Calculated properties

Crystal & Symmetry & Theory & Permittivity at 633 nm (ε1) & Permittivity at 633 nm (ε2) \\
\hline
Al$_2$AgLaSi & I4mm & DFT-r2SCAN & 0.40 & 22 \\
Ti3MoB4 & Pm & DFT-r2SCAN & 7.7 & 22 \\
L12 Al$_3$Pu & - & DFT-r2SCAN & 2.9 & 23 \\
Mo$_2$VNb$_2$ & R$\bar{3}$m & DFT-r2SCAN & -5.1 & 30 \\
Cu$_2$Pd$_8$Mg & C2/m & DFT-r2SCAN & -11 & 19 \\
Bi$_4$PtNi & P2/m & r2SCAN+rVV10 & -6.8 & 25 \\
Pd$_3$TiZr$_2$ & Cmmm & DFT-r2SCAN & -5.6 & 14 \\
SnNbTi$_2$N & Cmcm & DFT-r2SCAN & -0.21 & 17 \\
PtIrGe$_6$S$_2$ & P$\bar{1}$ & DFT-r2SCAN & 15 & 18 \\
V5Ir & Cmmm & DFT-r2SCAN & -5.3 & 32 \\
GaIr$_4$Sr$_2$Ge$_3$ & P$\bar{4}$m2 & DFT-r2SCAN & -2.7 & 17 \\
AlZn & P4/nmm & DFT-r2SCAN & -21 & 34 \\
AuRhBa$_6$ & C2/m & r2SCAN+rVV10 & -4.0 & 10 \\
In$_6$Ag$_2$Ba & P4/mmm & DFT-r2SCAN & -18 & 23 \\
Ru$_4$BaP$_{12}$ & Im$\bar{3}$ & DFT-r2SCAN & 13 & 3.6 \\
Y2PdPt5 & Pbam & DFT-r2SCAN & 17 & 22 \\
GaAgLa & P$\bar{6}$m2 & DFT-r2SCAN & -4.0 & 20 \\
VRu2Ir6 & C2/m & DFT-r2SCAN & -20 & 45 \\
In$_4$MgY$_3$Te$_8$ & R$\bar{3}$m & r2SCAN+rVV10 & 14 & 3.5 \\
Pd$_3$RhY$_2$Ge$_4$ & P$\bar{4}$m2 & DFT-r2SCAN & -5.3 & 14 \\
In$_5$Ag$_5$Mg$_2$ & Pmmm & DFT-r2SCAN & -20 & 19 \\
LaY2Ag4Sn4 & Immm & DFT-r2SCAN & 8.0 & 19 \\
CaPt3Ge & P4mm & DFT-r2SCAN & -9.9 & 25 \\
Ni3Cu3Zn2B & P-62m & DFT-r2SCAN & 1.4 & 26 \\
ZnCaSr & P4/mmm & DFT-r2SCAN & -11 & 7.9 \\
NbPd2Ge3 & Pmc21 & DFT-r2SCAN & 3.5 & 21 \\
CoTiZr & P4/nmm & DFT-r2SCAN & 7.2 & 27 \\
ZnRh$_2$Sr$_2$ & Immm & DFT-r2SCAN & -0.03 & 13 \\
Ba3O2F & Immm & DFT-r2SCAN & -0.74 & 0.31 \\
Zn$_6$Sm$_2$Ge$_3$ & P$\bar{6}$2m & DFT-r2SCAN & 18 & 40 \\
Pt$_2$EuSi$_2$ & I4/mmm & DFT-r2SCAN & -8.4 & 11 \\
Mn$_2$VNb$_3$ & P4/mmm & DFT-r2SCAN & 2.8 & 32 \\